Compound  Space group  System  Theory  Remark  Result
LuVO3  Pnma  -  HSE06, on the structure from r²SCAN+U, of the electrons alone, at long wavelengths  -  refractive index 2.169; linear birefringence 0.055
orthorhombic Y4InN3  Cmcm, #63  -  r2SCAN  -  heat of formation -1.6 eV/atom
monoclinic Ca2ScSbO6  P21/c, #14  -  G₀W₀@r²SCAN (with r²SCAN's spin-orbit coupling added)  -  calculated G0W0+SOC direct band gap 6.89 eV; calculated offset of the smallest direct gap above the band gap in G0W0 with SOC 0.20 eV
monoclinic YSnF7  P21, #4  -  r²SCAN0  -  net magnetization 0.0 μB/atom
(314) tetragonal NiAl2 surface  I4/mmm, #139  no spin  r2SCAN  -  surface formation energy 1.8 J/m^2
(210) cubic TiV3 surface  Fm-3m, #225  -  r2SCAN  -  surface formation energy 2.2 J/m^2
triclinic Cu2ZnGeTe2S2  P1, #1  -  HSE06  -  V/N 23 Å3/atom
tetragonal BeZnPb2As4  I-4, #82  temperature: 300  Boltzmann equation in the hybrid HSE06  -  mean relative phonon linewidth at 300 K (BTE, HSE06) 0.59 %
orthorhombic Sc4Sb3Te  Cmmm, #65  -  r²SCAN+rVV10  -  intermediate principal plasma energy normalized to the largest 0.99; solar absorption efficiency of a flat surface 59 %; luminous transmittance in daylight (200 nm film) 0.00 %; quasi-static Q_LSPR (−ε1/ε2) at 555 nm 0.00; reflectivity at 555 nm 42 %; polarization contrast in reflectance at 555 nm 1 points
half-Heusler MgCuSn  -  -  r2SCAN  -  heat of formation -0.2 eV/atom
orthorhombic Ca3NbO6  Cmc21, #36  -  r2SCAN  without LO-TO splitting  highest phonon wavenumber at q = 0 (without LO–TO splitting) 844 1/cm
tetragonal SrAgTeF  P4/nmm, #129  -  HSE06  -  calculated Eg 2.2 eV
orthorhombic Y3AlSe6  Cmc21, #36  -  r²SCAN+rVV10  -  density 4.94 g/cc; E_hull (compound itself excluded from the hull) 4 meV per atom; cohesive energy per atom 5.18 eV/atom
monoclinic Cu2NiSnO4  P2/m, #10  gap: own, wavelength: 248, period: 100, width: 30, height: 150  Meep, on r²SCAN  -  extinction ratio of the wire grid at 248 nm 15.4 dB; TM transmittance of the wire-grid polarizer at 248 nm 44 %
triclinic Cu2Mg3(AsO4)4  P1, #1  -  phonons at Γ and the response to a field (r²SCAN+U)  -  zero-frequency dielectric constant ε(0) given to AMSET 8.1; effective POP energy 53 meV
triclinic InMoO3  P-1, #2  temperature: 300  Boltzmann equation in PET-OMat, on a structure that the potential relaxed and DFT didn't  without scattering by spins  mean LTC at 300 K (phonon Boltzmann equation, machine-learned force field) 2.63 W/m-K; lattice contribution to the thermal conductivity at 300 K, maximum over all directions (Boltzmann transport, machine-learnt potential) 3.23 W/m-K; phonon thermal conductivity κph in the direction where it is lowest, from the Boltzmann equation with an ML potential at 300 K 1.73 W/m-K; anisotropy factor κ_lat(max)/κ_lat(min) at T = 300 K from the BTE with MLIP force constants 1.86; average isotopically pure lattice thermal conductivity at 300 K (BTE, machine-learning potential) 2.64 W/m-K; κL along a at 300 K (MLIP, BTE) 2.65 W/m-K
monoclinic Cu2ZnSiTeSe3  Cm, #8  -  AMSET without the carriers' screening of phonons (r²SCAN's bands fitted to HSE06's, with spin-orbit coupling)  -  AMSET electron drift mobility at T = 600 K 200 cm² V⁻¹ s⁻¹; AMSET thermopower at n = 10¹⁹ cm⁻³ and T = 600 K -236 uV/K; electron drift mobility along the second-best axis at T = 600 K from AMSET 206 cm² V⁻¹ s⁻¹; polar optical phonon scattering rate of electrons in the pure crystal at 600 K 36.6 per ps; ratio of POP to total scattering rate for electrons in the pristine crystal at T = 600 K 90 %; n-type electrical conductivity from AMSET at a carrier density of 10¹⁹ cm⁻³ and T = 600 K 206 S/cm
Sr3Al3NbSi2O14  P321  -  r2SCAN  -  net magnetization 0.0 μB/atom
Dy3Mg8  R-3m  -  r2SCAN  -  heat of formation -0.1 eV/atom
BaPd2Bi  Pnma  -  r2SCAN  -  heat of formation -0.7 eV/atom
cubic Al4BiAs3  P-43m, #215  -  r²SCAN+rVV10  -  calculated Eg 0.7 eV
orthorhombic Ag2HgSiO4  Fmm2, #42  -  r2SCAN  -  density 7.34 g/cc; E_hull (compound itself excluded from the hull) 85 meV per atom; density of states at the Fermi level 0.02 per eV per atom
monoclinic TlTeI3  P21/c, #14  temperature: 300  Boltzmann equation in r²SCAN+rVV10  -  average frequency-normalised phonon linewidth at 300 K (Boltzmann transport, r2SCAN) 10.87 %
HfTaSe  P4/nmm  -  vdW-DF-cx  -  heat of formation -0.8 eV/atom
(312) monoclinic La5Pt2 surface  C2/c, #15  -  r2SCAN  -  surface formation energy 0.8 J/m^2
(0001) trigonal CaRu2O6 surface  P-31m, #162  -  r2SCAN  -  ionization potential 6.4 eV
triclinic Na4NiO4  P-1, #2  -  r²SCAN+U, at 300 K with vibrations  -  finite-temperature volume V at 300 K (r²SCAN+U, vibrations included) 13.70 Å3/atom
MAX-phase V2GaN  -  -  r²SCAN, from the Fermi surface  -  average Drude plasma frequency 2.77 eV
tetragonal In2AlP3  I-4m2, #119  -  HSE06  -  calculated minimum direct band gap 2.12 eV; density 4.06 g/cc; E_hull (compound itself excluded from the hull) 16 meV per atom
monoclinic BiCuO2  P21/m, #11  -  HSE06  -  calculated minimum direct band gap 2.18 eV
orthorhombic Ag2HgGeSeS3  Pmn21, #31  bands: hse06, direction: fastest, kelvin: 300, field: 100, length: 50  ensemble Monte Carlo (on r²SCAN's valleys corrected by HSE06)  -  mean electron velocity over the first 50 nm of travel (E = 100 kV/cm) 3.00 10⁷ cm/s; Monte Carlo electron mobility along the field 620 cm² V⁻¹ s⁻¹
PbBAsO5  P31  (11-20) surface  r2SCAN  -  surface formation energy 0.4 J/m^2